DFT results

[PBE0-D3(BJ)] gas-phase reaction SeMe(OiPr) → SeMe + OiPr: reactant Se-O distance to the leaving group = 1.795 Å, total Wiberg-Mayer bond index to the leaving ligand = 0.87, relaxed force constant of the bond that breaks = 343 N/m, total Bader charge of the departing ligand in the reactant complex = -0.49 e, vertical bond dissociation energy, electronic energy only = 246 kJ mol⁻¹
[PBE0-D3(BJ)] gas-phase reaction SeH(OiPr) → SeH + OiPr: reactant Se-O distance to the leaving group = 1.790 Å, total Wiberg-Mayer bond index to the leaving ligand = 0.89, relaxed force constant of the bond that breaks = 348 N/m, total Bader charge of the departing ligand in the reactant complex = -0.47 e, vertical bond dissociation energy, electronic energy only = 238 kJ mol⁻¹
[PBE0-D3(BJ)] gas-phase reaction Se(OSiMe3)2 → Se(OSiMe3) + OSiMe3: reactant Se-O distance to the leaving group = 1.777 Å, total Wiberg-Mayer bond index to the leaving ligand = 0.88, relaxed force constant of the bond that breaks = 356 N/m, total Bader charge of the departing ligand in the reactant complex = -0.49 e, vertical bond dissociation energy, electronic energy only = 296 kJ mol⁻¹
[PBE0-D3(BJ)] gas-phase reaction SeMe(OMe) → SeMe + OMe: reactant Se-O distance to the leaving group = 1.797 Å, total Wiberg-Mayer bond index to the leaving ligand = 0.87, relaxed force constant of the bond that breaks = 343 N/m, total Bader charge of the departing ligand in the reactant complex = -0.49 e, vertical bond dissociation energy, electronic energy only = 239 kJ mol⁻¹